Simulation summary

| formula | symmetry | theory | computed band gap E_g [eV] |
|---|---|---|---|
| mercury(II) molybdate | C2/c | DD-r2SCANH with spin-orbit coupling | 4.1 |
| Ga3O3N | Ima2 | HSE06 hybrid DFT | 2.5 |